Task: estimate the scalar-relativistic r2SCAN result for an isolated pair of neutral C and Ba atoms (lowest electronic state found, the interaction energy over the bare nuclei's repulsion) (remark: not checked against measurements).
Answer: Coulomb screening function at an internuclear distance of 1.6 Å 0.000196, Coulomb screening function at an internuclear distance of 1.8 Å -0.000609 and Coulomb screening function at an internuclear distance of 2 Å -0.00110

Q: What does scalar-relativistic r2SCAN give for the isolated neutral Na–Ni diatomic system (interaction energy as a fraction of the bare internuclear repulsion, lowest state identified) (remark: not checked against measurements)?
A: The Coulomb screening function at an internuclear distance of 0.45 Å is 0.0834, the Coulomb screening function at an internuclear distance of 0.5 Å is 0.0675, the Coulomb screening function at an internuclear distance of 0.6 Å is 0.0460, the Coulomb screening function at an internuclear distance of 0.7 Å is 0.0325, the Coulomb screening function at an internuclear distance of 0.8 Å is 0.0230 and the Coulomb screening function at an internuclear distance of 0.9 Å is 0.0158.

Task: estimate the scalar-relativistic r2SCAN result for the isolated neutral H–Ar diatomic system (interaction energy as a fraction of the bare internuclear repulsion, lowest state identified) (remark: not checked against measurements).
Answer: Coulomb screening function at an internuclear distance of 1.2 Å 0.0164, Coulomb screening function at an internuclear distance of 1.3 Å 0.0133, Coulomb screening function at an internuclear distance of 1.4 Å 0.0107, Coulomb screening function at an internuclear distance of 1.5 Å 0.00852, Coulomb screening function at an internuclear distance of 1.6 Å 0.00672 and Coulomb screening function at an internuclear distance of 1.8 Å 0.00407

Q: What does scalar-relativistic r2SCAN give for the isolated neutral B–Ca diatomic system (interaction energy as a fraction of the bare internuclear repulsion, lowest state identified) (remark: not checked against measurements)?
A: The Coulomb screening function at an internuclear distance of 0.1 Å is 0.523, the Coulomb screening function at an internuclear distance of 0.125 Å is 0.461, the Coulomb screening function at an internuclear distance of 0.15 Å is 0.410, the Coulomb screening function at an internuclear distance of 0.2 Å is 0.330, the Coulomb screening function at an internuclear distance of 0.25 Å is 0.264 and the Coulomb screening function at an internuclear distance of 0.3 Å is 0.212.

Task: estimate the scalar-relativistic r2SCAN result for the isolated neutral Fe–Cd diatomic system (interaction energy as a fraction of the bare internuclear repulsion, lowest state identified) (remark: not checked against measurements).
Answer: Coulomb screening function at an internuclear distance of 0.7 Å 0.0228, Coulomb screening function at an internuclear distance of 0.8 Å 0.0155, Coulomb screening function at an internuclear distance of 0.9 Å 0.0110, Coulomb screening function at an internuclear distance of 1 Å 0.00791, Coulomb screening function at an internuclear distance of 1.1 Å 0.00569 and Coulomb screening function at an internuclear distance of 1.2 Å 0.00411

Task: estimate the scalar-relativistic r2SCAN result for an isolated pair of neutral Ba and W atoms (lowest electronic state found, the interaction energy over the bare nuclei's repulsion) (remark: not checked against measurements).
Answer: Coulomb screening function at an internuclear distance of 0.9 Å 0.00752, Coulomb screening function at an internuclear distance of 1 Å 0.00530 and Coulomb screening function at an internuclear distance of 1.1 Å 0.00374

Task: estimate the scalar-relativistic r2SCAN result for the isolated neutral K–Fe diatomic system (interaction energy as a fraction of the bare internuclear repulsion, lowest state identified) (remark: not checked against measurements).
Answer: Coulomb screening function at an internuclear distance of 1.8 Å 0.000552, Coulomb screening function at an internuclear distance of 2 Å 0.000227, Coulomb screening function at an internuclear distance of 2.2 Å 1.3e-05 and Coulomb screening function at an internuclear distance of 2.4 Å -0.000139

Task: estimate the scalar-relativistic r2SCAN result for the isolated neutral H–Ba diatomic system (interaction energy as a fraction of the bare internuclear repulsion, lowest state identified) (remark: not checked against measurements).
Answer: Coulomb screening function at an internuclear distance of 0.05 Å 0.644, Coulomb screening function at an internuclear distance of 0.07 Å 0.562, Coulomb screening function at an internuclear distance of 0.1 Å 0.466, Coulomb screening function at an internuclear distance of 0.125 Å 0.405, Coulomb screening function at an internuclear distance of 0.15 Å 0.357 and Coulomb screening function at an internuclear distance of 0.2 Å 0.286

Q: What does scalar-relativistic r2SCAN give for the isolated neutral Ne–Se diatomic system (interaction energy as a fraction of the bare internuclear repulsion, lowest state identified) (remark: not checked against measurements)?
A: The Coulomb screening function at an internuclear distance of 0.15 Å is 0.345, the Coulomb screening function at an internuclear distance of 0.2 Å is 0.267, the Coulomb screening function at an internuclear distance of 0.25 Å is 0.213, the Coulomb screening function at an internuclear distance of 0.3 Å is 0.168, the Coulomb screening function at an internuclear distance of 0.35 Å is 0.133 and the Coulomb screening function at an internuclear distance of 0.4 Å is 0.106.

Task: estimate the scalar-relativistic r2SCAN result for the isolated neutral H–Cd diatomic system (interaction energy as a fraction of the bare internuclear repulsion, lowest state identified) (remark: not checked against measurements).
Answer: Coulomb screening function at an internuclear distance of 0.6 Å 0.0535, Coulomb screening function at an internuclear distance of 0.7 Å 0.0365, Coulomb screening function at an internuclear distance of 0.8 Å 0.0252, Coulomb screening function at an internuclear distance of 0.9 Å 0.0172, Coulomb screening function at an internuclear distance of 1 Å 0.0114 and Coulomb screening function at an internuclear distance of 1.1 Å 0.00701

Task: estimate the scalar-relativistic r2SCAN result for an isolated pair of neutral Al and Ba atoms (lowest electronic state found, the interaction energy over the bare nuclei's repulsion) (remark: not checked against measurements).
Answer: Coulomb screening function at an internuclear distance of 0.25 Å 0.182, Coulomb screening function at an internuclear distance of 0.3 Å 0.146, Coulomb screening function at an internuclear distance of 0.35 Å 0.117, Coulomb screening function at an internuclear distance of 0.4 Å 0.0937, Coulomb screening function at an internuclear distance of 0.45 Å 0.0763 and Coulomb screening function at an internuclear distance of 0.5 Å 0.0632

Task: estimate the scalar-relativistic r2SCAN result for the isolated neutral H–B diatomic system (interaction energy as a fraction of the bare internuclear repulsion, lowest state identified) (remark: not checked against measurements).
Answer: Coulomb screening function at an internuclear distance of 0.6 Å 0.0937, Coulomb screening function at an internuclear distance of 0.7 Å 0.0448, Coulomb screening function at an internuclear distance of 0.8 Å 0.00843, Coulomb screening function at an internuclear distance of 0.9 Å -0.0179 and Coulomb screening function at an internuclear distance of 1 Å -0.0365